First-principles data

La4AgO7 [C2/m, no. 12] | HSE06 | atomic volume: 15.7 A^3/atom
Cd24Be7PdSe32 [P-43m, no. 215] | HSE06 | calculated VBM–CBM gap: 0.00 eV
A15 Cr3Si | r2SCAN | formation energy from the elements: -0.16 eV per atom [observed: formation enthalpy = -33 kcal/mol, or -0.358 eV/atom (298 K)]
Nb12InSn3 [Pmmm] | PBEsol | atomic volume: 18.2 A^3/atom